First-principles data

Task: estimate the Boltzmann equation in the hybrid HSE06, with Mo's mass set to 24.3 result for Mg3MoN4 (Pmn21) (temperature: 300, mass of: Mo, mass: 24.3).
Answer: direction-averaged lattice thermal conductivity κ_lat at 300 K from the HSE06 phonon BTE with one element's atomic mass altered 39.25 W m⁻¹ K⁻¹, lattice thermal conductivity along the most conductive direction at 300 K from the Boltzmann transport equation (HSE06, atomic mass of one element changed) 41.67 W m⁻¹ K⁻¹, lattice thermal conductivity along the least conductive direction at 300 K (BTE, HSE06, atomic mass of one element changed) 36.00 W m⁻¹ K⁻¹, lattice thermal conductivity anisotropy ratio κ_max/κ_min at 300 K (BTE, HSE06, one element's mass changed) 1.16, directionally averaged lattice thermal conductivity of the isotopically pure crystal at 300 K from the Boltzmann transport equation using HSE06, with an altered atomic mass for one element 41.42 W m⁻¹ K⁻¹ and mean relative phonon linewidth at 300 K (BTE, HSE06, one element's mass changed) 0.66 %

Q: What does r²SCAN give for ordered In0.25Al0.75P (P-43m, No. 215)?
A: The net spin moment is 0.00 μ_B/atom.

Q: What does linear response in r²SCAN give for intermetallic ThPtGa (P-62m, No. 189)?
A: The λep (r2SCAN) is 0.34.

Q: What does r²SCAN+D4 give for GeAs4Te7 (P-3m1) (remark: without LO-TO splitting)?
A: The ω_max(Γ) is 203 cm^-1.

Q: What does r²SCANh, of the electrons alone, at long wavelengths give for monoclinic strontium aluminate?
A: The n_max − n_min is 0.010 and the RI is 1.639.
In the lab, it shows a refractive index of 1.649 (at 589 nm, least principal value).

Task: estimate the the Boltzmann equation for a metal (r²SCAN, scaled by Ziman's formula, with PBEsol's spin-orbit correction) result for ordered Ta1.5Nb0.5Se (P4mm, No. 99).
Answer: ρph(77 K) from Ziman's formula (r2SCAN, with any SOC correction) 26.69 μΩ·cm

Task: estimate the r²SCAN+rVV10 result for the (001) surface of Y4CuTe8 (Pc).
Answer: surface energy γ 0.59 J/m^2

Task: estimate the r²SCAN result for the (101) surface plane of copper cadmium gallium sulfide (CuCdGaS3) (C2221, No. 20).
Answer: surface energy γ 0.50 J/m^2

Task: estimate the r²SCAN result for Ge3Mg2O8 (C2/m, No. 12) (remark: without LO-TO splitting).
Answer: ω_max(Γ) 767 cm^-1

Q: What does r²SCAN+rVV10 give for S2Sc3Te2 (C2/m, No. 12)?
A: The heat of formation is -1.81 eV per atom.

Q: What does r²SCAN give for the (001) surface plane of praseodymium arsenate (PrAsO4) (I41/a, No. 88) (remark: 4f levels left out)?
A: The ionization energy is 7.29 eV.

Q: What does r²SCAN+DMFT at 600 K with a fixed double counting give for praseodymium manganese germanide (PrMn2Ge2) (I4/mmm, No. 139) (remark: 4f levels left out)?
A: The light transmittance τv (metal film, thickness 10 nm, DMFT) is 28 %, the PM-phase bandgap Eg in the DMFT calculation of optical spectra is 0.0 eV, the ∫σ_DMFT(ω)dω/∫σ_band(ω)dω for ħω below 0.5 eV is 62 %, the α(5000 nm) from DMFT is 17.8 per μm, the reflectivity at 5000 nm (DMFT) is 75 % and the solar absorptance αs of a planar surface (DMFT) is 50 %.

Q: What does r²SCAN+rVV10 with independent particles and HSE06's gap, at 589 nm give for Ca3Al2O6 (I4/mmm)?
A: The refractive-index anisotropy Δn at 589 nm (when below the direct energy gap) is 0.035 and the n at 589 nm (for ħω < direct Eg) is 1.81.

Task: estimate the r²SCAN+DMFT at 600 K with a fixed double counting result for CrCo6Ga5 (Cmmm).
Answer: relative resistivity variation (assumed scattering rate 1/τ → 0.1/τ) 21 %, S²σ (paramagnetic, DMFT, T = 600 K) 4.0 μW/(cm K²) and electronic thermal conductivity κe in the paramagnetic state at 600 K from DMFT 11.3 W m⁻¹ K⁻¹

Q: What does r²SCAN+rVV10 give for potassium yttrium polyphosphate (KYP4O12) (C2/c, No. 15)?
A: The calculated bandgap is 6.35 eV.

Q: What does r²SCAN, for the best-conducting or the mean polarisation give for niobium aluminum carbide (Nb3AlC2) (P63/mmc, No. 194) (remark: above a zero of ε1 at 0.36 eV that is too damped to count)?
A: The first plasmon energy Ep (best-conducting or mean polarisation) is 21.89 eV.

Q: What does r²SCAN+DMFT at 600 K with a fixed double counting, paramagnetic, with an assumed rate for phonons give for intermetallic Zr2Fe7 (C2/m, No. 12)?
A: The electrical resistivity at 600 K from dynamical mean-field theory is 95 μΩ·cm.

Task: estimate the r²SCAN, from the optical spectrum result for intermetallic Mg2ZrSn (P4/nmm, No. 129).
Answer: ωp,intra 3.99 eV

Q: What does r²SCAN+rVV10 give for yttrium copper telluride (Y5Cu2Te2) (Cmce, No. 64)?
A: The hyperbolic bandwidth is 0.00 eV, the chroma in the L*a*b* color space is 17, the perceptual lightness L* is 64, the a* (CIE 1976 L*a*b*) is 15, the b* component in CIE L*a*b* color space is 8 and the smallest eigenvalue of the plasma frequency tensor is 1.04 eV.

Task: estimate the strained cells' stresses (r²SCAN) result for BeP4Si2Zn (I-42m, No. 121) (temperature: 600, bands: hse06, carriers: electrons, doping: 19).
Answer: longitudinal modulus CL as entered in AMSET 189 GPa

Task: estimate the r²SCAN result for the (001) surface plane of molybdenum nickel boride (MoNiB2) (Pnma, No. 62) (no spin).
Answer: workfunction 4.54 eV

Q: What does r²SCAN give for the (001) surface plane of calcium scandium niobium oxide (Ca2ScNbO6) (P21/c, No. 14)?
A: The surface energy γ is 1.30 J/m^2.

Task: estimate the HSE06 result for Ca9Ge3O2 (P-3m1, No. 164).
Answer: calculated Eg^dir 0.69 eV

Q: What does HSE06+D3 give for potassium platinum oxide (K2PtO2) (Immm, No. 71)?
A: The net spin moment is 0.00 μ_B/atom.

Q: What does HSEsol give for indium monoxide (InO) (I4/mmm, No. 139)?
A: The net spin moment is 0.00 μ_B/atom.

Task: estimate the Boltzmann equation in r²SCAN+U result for Ge2NiO6Zn (C2/c, No. 15).
Answer: mean phonon Γ/ω (r2SCAN+U, 300 K) 1.7 %

Task: estimate the r²SCAN, with independent particles result for barium palladium silicide (Ba2PdSi3) (Fmmm, No. 69).
Answer: optical constant k of the film at 365 nm 2.13 and film n at 365 nm 2.63

Task: estimate the r²SCAN result for Sr2Ca(BO3)2 (C2/m).
Answer: bulk modulus B0 99 GPa

Q: What does DD-r²SCANH with spin-orbit coupling give for hexagonal zinc telluride (P63mc, No. 186)?
A: The energy by which the lowest direct gap exceeds the band gap with the DD-r2SCANH functional is 0.00 eV.

Q: What does r²SCAN give for ScTa2O6 (P321)?
A: The rms electron velocity at the Fermi level is 1.37 10⁵ m/s, the a-axis plasma energy ħω_p is 0.95 eV, the ωp (E ∥ b) is 0.95 eV and the plasma frequency along the c axis is 1.51 eV.

Q: What does HSE06 give for KLiO6P2 (C2/c, No. 15)?
A: The calculated bandgap is 7.31 eV.

Q: What does HSE06 give for silver magnesium fluoride (Ag3MgF6) (P21/c, No. 14)?
A: The calculated bandgap is 1.60 eV.